DFT results

Ni3InSn3 (Cm, No. 8) by HSE06 -> N(E) within ~0.2 eV of EF 0.351 states/eV per atom
Pt2Si3 (P63/mmc, No. 194) by rSCAN -> N(E) within ~0.2 eV of EF 0.255 states/eV per atom